First-principles data

| Compound | Symmetry | Case | Functional | Remark | Result |
|---|---|---|---|---|---|
| MgO | Fm-3m, cubic | Mg PKA, bonded to 6 O, 184-atom cell at 0 K, kicked along [-1 0.09 0.76], 37° from pointing at a bonded neighbour, on a line that passes 0.5 Å from the Mg atom 2.9 Å ahead, one trajectory after a recoil of 74 eV | PBEsol on r2SCAN geometries | not checked against measurements | maximum potential energy along the trajectory relative to the perfect crystal 42.72 eV |
| SiO2 | - | recoiling Si atom, α-quartz structure, bonded to 4 O, 180-atom cell at 0 K, kicked about 3° off [0001], 42° from pointing at a bonded neighbour, on a line that passes 0.9 Å from the O atom 4.3 Å ahead, one trajectory after a recoil of 46.9 eV | DFT (r2SCAN) | not checked against measurements | maximum potential energy along the trajectory relative to the perfect crystal 35.67 eV |
| BN | F-43m, cubic | N PKA, bonded to 4 B, 184-atom cell at 0 K, kicked along [1 0.08 0.09], 55° from pointing at a bonded neighbour, on a line that passes 0.5 Å from the N atom 3.6 Å ahead, one trajectory after a recoil of 29.7 eV | r2SCAN molecular dynamics | - | excess potential energy over the defect-free crystal at t = 25.77 fs 25.94 eV; excess potential energy over the defect-free crystal at t = 39.66 fs 24.39 eV; excess potential energy over the defect-free crystal at t = 57.88 fs 20.78 eV; excess potential energy over the defect-free crystal at t = 88.25 fs 20.97 eV; excess potential energy over the defect-free crystal at t = 129.63 fs 20.89 eV |
| Sb<sub>2</sub>Te<sub>3</sub> | - | Sb PKA, tetradymite structure, bonded to 6 Te, 140-atom cell at 0 K, at r2SCAN+rVV10's lattice, kicked about 3° off [10-10], 42° from pointing at a bonded neighbour, on a line that passes 2.1 Å from the Te atom 2.4 Å ahead, one trajectory after a recoil of 9.95 eV | r2SCAN molecular dynamics | - | excess potential energy over the defect-free crystal at t = 77.86 fs 3.89 eV; excess potential energy over the defect-free crystal at t = 119.68 fs 5.53 eV; excess potential energy over the defect-free crystal at t = 170.38 fs 5.94 eV; excess potential energy over the defect-free crystal at t = 260.38 fs 7.30 eV; excess potential energy over the defect-free crystal at t = 387.88 fs 5.75 eV; excess potential energy over the defect-free crystal at t = 575.38 fs 5.74 eV |
| AlSb | F-43m | recoiling Al atom, bonded to 4 Sb, 144-atom cell at 0 K, kicked about 3° off [100], 53° from pointing at a bonded neighbour, on a line that passes 2.0 Å from the Sb atom 4.7 Å ahead, one trajectory after a recoil of 14.3 eV | PBEsol on r2SCAN geometries | not checked against measurements | maximum potential energy along the trajectory relative to the perfect crystal 10.05 eV |
| WS<sub>2</sub> | - | S PKA, 2H polytype, bonded to 3 W, 150-atom cell at 0 K, at r2SCAN+rVV10's lattice, kicked along [-1 0.04 0.96 0.42], 4° from pointing at a bonded neighbour, on a line that passes 0.2 Å from the W atom 2.4 Å ahead, one trajectory after a recoil of 17.2 eV | r2SCAN molecular dynamics | - | excess potential energy over the defect-free crystal at t = 4.48 fs 2.43 eV; excess potential energy over the defect-free crystal at t = 5.68 fs 4.34 eV; excess potential energy over the defect-free crystal at t = 8.42 fs 10.78 eV; excess potential energy over the defect-free crystal at t = 11.9 fs 15.04 eV; excess potential energy over the defect-free crystal at t = 17.39 fs 4.05 eV; excess potential energy over the defect-free crystal at t = 26.66 fs 1.96 eV |
| GaSb | F-43m, cubic | Sb PKA, bonded to 4 Ga, 144-atom cell at 0 K, kicked about 3° off [110], 33° from pointing at a bonded neighbour, on a line that passes 0.2 Å from the Sb atom 4.3 Å ahead, one trajectory after a recoil of 15.7 eV | r2SCAN molecular dynamics | - | excess potential energy over the defect-free crystal at t = 76.39 fs 7.97 eV; excess potential energy over the defect-free crystal at t = 117.43 fs 10.44 eV; excess potential energy over the defect-free crystal at t = 174.83 fs 12.18 eV; excess potential energy over the defect-free crystal at t = 257.33 fs 12.68 eV; excess potential energy over the defect-free crystal at t = 384.83 fs 9.63 eV; excess potential energy over the defect-free crystal at t = 579.79 fs 8.56 eV |
| MoS<sub>2</sub> | - | Mo PKA, 2H polytype, bonded to 6 S, 150-atom cell at 0 K, at r2SCAN+rVV10's lattice, kicked along [1 -0.71 -0.29 -0.73], 24° from pointing at a bonded neighbour, on a line that passes 1.0 Å from the S atom 2.2 Å ahead, one trajectory after a recoil of 20.6 eV | HSE06 on r2SCAN geometries | not checked against measurements | maximum potential energy along the trajectory relative to the perfect crystal 17.54 eV |
| WSe<sub>2</sub> | - | W PKA, 2H polytype, bonded to 6 Se, 150-atom cell at 0 K, at r2SCAN+rVV10's lattice, kicked along [-0.32 1 -0.68 -0.47], 16° from pointing at a bonded neighbour, on a line that passes 0.7 Å from the Se atom 2.4 Å ahead, one trajectory after a recoil of 29.7 eV | DFT (r2SCAN) | not checked against measurements | maximum potential energy along the trajectory relative to the perfect crystal 22.90 eV |
| Si<sub>2</sub>N<sub>2</sub>O | - | N PKA, sinoite structure, axes c < b < a, bonded to 3 Si, 200-atom cell at 0 K, kicked along [-0.17 1 -0.64], 54° from pointing at a bonded neighbour, on a line that passes 1.4 Å from the Si atom 1.0 Å ahead, one trajectory after a recoil of 17.2 eV | HSE06 on r2SCAN geometries | not checked against measurements | maximum potential energy along the trajectory relative to the perfect crystal 15.20 eV |
| Al<sub>2</sub>O<sub>3</sub> | - | Al PKA, corundum structure, bonded to 6 O, 190-atom cell at 0 K, kicked about 3° off [000-1], 61° from pointing at a bonded neighbour, on a line that passes 0.2 Å from the Al atom 3.8 Å ahead, one trajectory after a recoil of 15.7 eV | r2SCAN molecular dynamics | - | excess potential energy over the defect-free crystal at t = 37.72 fs 9.23 eV; excess potential energy over the defect-free crystal at t = 53.31 fs 8.91 eV; excess potential energy over the defect-free crystal at t = 82.44 fs 8.48 eV; excess potential energy over the defect-free crystal at t = 119.94 fs 7.57 eV; excess potential energy over the defect-free crystal at t = 182.82 fs 7.90 eV; excess potential energy over the defect-free crystal at t = 272.82 fs 6.79 eV |
| HfO<sub>2</sub> | - | Hf PKA, monoclinic baddeleyite structure, axes a < b < c, β = 99°, bonded to 7 O, 192-atom cell at 0 K, kicked along [-1 0.71 -0.52], 22° from pointing at a bonded neighbour, on a line that passes 0.8 Å from the O atom 4.9 Å ahead, one trajectory after a recoil of 32.6 eV | HSE06 on r2SCAN geometries | not checked against measurements | maximum potential energy along the trajectory relative to the perfect crystal 24.32 eV |
| SiC | P6<sub>3</sub>mc, hexagonal | Si PKA, 4H polytype, on one of the polytype's inequivalent sites, bonded to 4 C, 192-atom cell at 0 K, kicked about 3° off [0001], 3° from pointing at a bonded neighbour, on a line that passes 0.1 Å from the C atom 1.9 Å ahead, one trajectory after a recoil of 61.6 eV | r2SCAN molecular dynamics | - | excess potential energy over the defect-free crystal at t = 3.29 fs 11.32 eV; excess potential energy over the defect-free crystal at t = 4.99 fs 23.23 eV; excess potential energy over the defect-free crystal at t = 7.29 fs 15.61 eV; excess potential energy over the defect-free crystal at t = 10.86 fs 17.99 eV; excess potential energy over the defect-free crystal at t = 16.66 fs 24.97 eV; excess potential energy over the defect-free crystal at t = 24.48 fs 26.82 eV |
| AlF<sub>3</sub> | - | Al PKA, α-AlF3 structure, bonded to 6 F, 176-atom cell at 0 K, kicked about 3° off [11-20], 38° from pointing at a bonded neighbour, on a line that passes 0.2 Å from the Al atom 4.8 Å ahead, one trajectory after a recoil of 61.6 eV | RPBE on r2SCAN geometries | not checked against measurements | maximum potential energy along the trajectory relative to the perfect crystal 39.49 eV |
| GaP | F-43m | recoiling Ga atom, bonded to 4 P, 144-atom cell at 0 K, kicked along [1 1 0.17], 28° from pointing at a bonded neighbour, on a line that passes 0.5 Å from the Ga atom 3.8 Å ahead, one trajectory after a recoil of 35.7 eV | DFT (r2SCAN) | not checked against measurements | maximum potential energy along the trajectory relative to the perfect crystal 26.90 eV |